## clean Ru(0001) vs. a-Si3N4 bearing 4.3 NH2/nm² and 4.3 NH/nm², initial uptake of bis(ethylcyclopentadienyl)ruthenium after the inhibitor (dimethylamino)trimethylsilane (100 Pa; a full layer wherever it stays), precursor gas at 10 Pa
transition-state theory on r2SCAN+rVV10 (no better than guessing on published processes) results
remark: this method missed its lab check on sticking probabilities; first steps on ideal surfaces, not a film's selectivity; one patch of a glass that a learned potential made; the slab has a lower form; this approach missed its lab check on selectivity; uptake on Ru(0001) is rough; uptake on Si3N4 is rough
base-10 logarithm of the uptake rate on Ru(0001) relative to Si3N4 at 150 °C: 19.0
base-10 logarithm of the uptake rate on Ru(0001) relative to Si3N4 at 250 °C: 15.2
base-10 logarithm of the uptake rate on Ru(0001) relative to Si3N4 at 350 °C: 12.6